First-principles data

| Compound | Case | Functional | Remark | Workfunction [eV] |
|---|---|---|---|---|
| PTeAsSe2 | isolated sheet, +6% uniaxial strain in its plane, at right angles to a shortest lattice vector, other dimensions held | GGA-PBE | doubtful | 4.67 |
| vanadium(IV) sulfide (VS2) | isolated sheet, on the lattice of TaS2 | GGA-PBEsol | - | 5.68 |
| Ge2P2Te | isolated sheet | PW91 | - | 5.03 |
| tantalum disulphide (TaS2) | isolated sheet, +4% biaxial strain in its plane | GGA-PBE | - | 6.03 |
| ReSSe | isolated sheet, on the lattice of WSSe | r²SCAN | doubtful | 4.39 |
| PbTl2GeTe2 | isolated sheet, -2.4% uniaxial strain along a shortest lattice vector | GGA-PBEsol | - | 5.05 |
| Sn2Pt2S4Te3Se | isolated sheet, +3% uniaxial strain along a shortest lattice vector | HSEsol | doubtful: the step to a band edge, which was taken from another method's bands, may not hold here | 5.03 |
| CuGaAsCl | sheet, on the lattice of CuScAsCl | RPBE | doubtful | 4.29 |